First-principles data

Task: estimate the PET-MAD-S 1.6 (machine-learned potential) result for the (010) monoclinic InGa4AsSb4 surface (Cm, monoclinic) (4.3 Å film).
Answer: surface energy per unit area 0.45 J/m2

Q: What does DFT-PBEsol give for Zn4Ga6AlIn5 (C2/m)?
A: The average distance between Al and its 12 nearest neighbours is 3.056 Å and the average distance between In and its 12 nearest neighbours is 3.027 Å.

Task: estimate the DFT-HSE06 result for the (11-20) trigonal YGa3Al2 surface (P-3m1, trigonal) (9.0 Å film).
Answer: WF 3.87 eV

Q: What does optB86b-vdW give for a neutral O vacancy defect (next to 4 Sc) in triclinic Sc3AuO6 (P-1, triclinic) (30-atom cell, from the pure elements) (remark: doubtful: it includes the strain energy of another functional's geometry)?
A: The E_f is 3.21 eV.